Simulation summary

Within PBEsol, Y4PdAl3 (Pmm2, orthorhombic) is found to have an energy of formation of -0.52 eV per atom.

PtNi2Ga (I-4m2) was studied in r2SCAN+rVV10 (remark: doubtful: it includes the strain energy of another functional's geometry), where its energy of formation equals -0.37 eV per atom.

Within PBEsol, Ba3Ca2Nb4O15 (P3m1, trigonal) is found to have an energy of formation of -2.98 eV per atom.

Within r2SCAN, Ta5VRhNi (P1, triclinic) (ordering with P1 symmetry, 50% of pairs unlike) is found to have an energy of formation of -0.19 eV per atom.

CsLaS2 (P63/mmc, hexagonal) was studied in r2SCAN, where its energy of formation equals -2.20 eV per atom.

GaAl3N2P2 (P3m1, trigonal) was studied in vdW-DF-cx (remark: doubtful: it includes the strain energy of another functional's geometry), where its energy of formation equals -0.61 eV per atom.

Within r2SCAN, Fe2Rh5Cu (I4/mmm, tetragonal) (remark: doubtful: it includes the strain energy of another functional's geometry) is found to have an energy of formation of -0.03 eV per atom.

Fe5Ni6Si (C2/m, monoclinic) was studied in r2SCAN, where its energy of formation equals -0.17 eV per atom.